PBEsol predicts that SrCuCrS<sub>3</sub> in No. 63 (spin-parallel state) has a unit-cell edge length a of 3.723 angstrom, a b-axis length of 12.46 angstrom, a c-axis length of 9.237 angstrom, a density of 4.643 g cm⁻³ and a ⟨d<sub>NN</sub>⟩ of 2.402 angstrom. HSE06 gives SnSe (stannous selenide) in No. 87 (external pressure of 1 GPa) a unit-cell edge length a of 11.50 angstrom, a c-axis length of 3.888 angstrom, a density of 5.106 g cm⁻³, a ⟨d<sub>NN</sub>⟩ of 2.694 angstrom, a shortest Sn nearest-neighbour distance of 2.694 angstrom and a maximum first-shell bond length around tin of 3.172 angstrom. In experiments on SnSe (Pnma) at ambient pressure, the density is 6.179 g/cm³. r2SCAN+D3(BJ) predicts that ZrSnSe<sub>2</sub>Te<sub>2</sub> in No. 164 ((0001) plane strained biaxially by +3%) has a unit-cell edge length a of 4.052 angstrom, a c-axis length of 12.82 angstrom, a density of 5.675 g cm⁻³, a ⟨d<sub>NN</sub>⟩ of 2.840 angstrom, a shortest Sn nearest-neighbour distance of 2.931 angstrom and a maximum first-shell bond length around tin of 2.931 angstrom. r²SCAN predicts that CaLaAuSSe<sub>2</sub> in No. 63 (external pressure of 6 GPa) has a unit-cell edge length a of 4.023 angstrom, a b-axis length of 12.99 angstrom, a c-axis length of 10.48 angstrom, a density of 6.864 g cm⁻³, a ⟨d<sub>NN</sub>⟩ of 2.657 angstrom and a shortest Au nearest-neighbour distance of 2.543 angstrom. r2SCAN+D3(BJ) gives Hf2TiTe6 in C2/m (+1% biaxial strain in the (100) plane) a unit-cell edge length a of 17.65 angstrom, a b-axis length of 3.937 angstrom, a c-axis length of 8.361 angstrom, a density of 7.031 g cm⁻³, a ⟨d<sub>NN</sub>⟩ of 2.826 angstrom and a shortest Ti nearest-neighbour distance of 2.794 angstrom. r²SCAN gives Mn<sub>3</sub>NP in No. 63 (NSP calculation) a unit-cell edge length a of 2.939 angstrom, a c-axis length of 6.870 angstrom, a density of 7.111 g cm⁻³ and a ⟨d<sub>NN</sub>⟩ of 1.961 angstrom. r²SCAN gives Zr<sub>2</sub>TiWN<sub>4</sub> in No. 12 ((100) plane strained biaxially by -1%) a unit-cell edge length a of 10.29 angstrom, a b-axis length of 3.104 angstrom, a c-axis length of 5.504 angstrom, a density of 9.058 g cm⁻³, a ⟨d<sub>NN</sub>⟩ of 2.157 angstrom and a shortest Zr nearest-neighbour distance of 2.224 angstrom. PBEsol gives PuCo<sub>3</sub> in No. 166 ((0001) plane strained biaxially by +1%) (remark: doubtful) a unit-cell edge length a of 4.857 angstrom, a c-axis length of 23.76 angstrom, a density of 12.96 g cm⁻³, a ⟨d<sub>NN</sub>⟩ of 2.504 angstrom, a shortest Pu nearest-neighbour distance of 2.798 angstrom and a maximum first-shell bond length around plutonium of 3.339 angstrom. In the lab, unstrained PuCo3 (PuNi3 type, R-3m) shows a = 5.003, c = 24.42 Å. r²SCAN gives Ac2La4O8IBr in I4/mmm a unit-cell edge length a of 5.902 angstrom, a c-axis length of 19.57 angstrom, a density of 6.551 g cm⁻³ and a ⟨d<sub>NN</sub>⟩ of 2.531 angstrom. r²SCAN gives Ti4N3 in I4/mmm a unit-cell edge length a of 4.215 angstrom, a c-axis length of 8.513 angstrom, a density of 5.128 g cm⁻³, a ⟨d<sub>NN</sub>⟩ of 2.064 angstrom, a shortest N nearest-neighbour distance of 2.004 angstrom and a maximum first-shell bond length around nitrogen of 2.128 angstrom. PBEsol predicts that NaAgIn<sub>2</sub>Se<sub>4</sub> in No. 5 has a unit-cell edge length a of 8.901 angstrom, a b-axis length of 11.61 angstrom, a c-axis length of 6.295 angstrom, a density of 4.885 g cm⁻³ and a ⟨d<sub>NN</sub>⟩ of 2.626 angstrom. r²SCAN gives Sc<sub>3</sub>AlO in No. 221 ((111) plane strained biaxially by +3%) a unit-cell edge length a of 4.446 angstrom, a density of 3.365 g cm⁻³, a ⟨d<sub>NN</sub>⟩ of 2.398 angstrom, a shortest O nearest-neighbour distance of 2.223 angstrom, a maximum first-shell bond length around oxygen of 2.223 angstrom and an out-of-plane strain normal to (111) of -1.589 %. PBEsol predicts that Ni3Au4 in I4/mmm (no spin) has a unit-cell edge length a of 2.868 angstrom, a c-axis length of 24.07 angstrom, a density of 16.17 g cm⁻³ and a ⟨d<sub>NN</sub>⟩ of 2.551 angstrom. r²SCAN predicts that Au<sub>2</sub>InBi<sub>2</sub> in No. 194 (external pressure of 2 GPa) has a unit-cell edge length a of 4.705 angstrom, a c-axis length of 13.38 angstrom, a density of 12.00 g cm⁻³, a ⟨d<sub>NN</sub>⟩ of 2.847 angstrom, a shortest In nearest-neighbour distance of 3.038 angstrom and a maximum first-shell bond length around indium of 3.038 angstrom. r²SCAN gives Bi2InO4F in C2/m (-1.6% biaxial strain in the (001) plane) a unit-cell edge length a of 10.47 angstrom, a b-axis length of 3.371 angstrom, a c-axis length of 6.838 angstrom, a density of 9.263 g cm⁻³, a ⟨d<sub>NN</sub>⟩ of 2.263 angstrom and a shortest O nearest-neighbour distance of 2.207 angstrom. r²SCAN predicts that Ga4PAsSb2 in Cm has a unit-cell edge length a of 13.75 angstrom, a b-axis length of 4.137 angstrom, a c-axis length of 7.168 angstrom, a density of 5.197 g cm⁻³, a ⟨d<sub>NN</sub>⟩ of 2.462 angstrom and a cell angle beta (conventional cell) of 100.0 deg.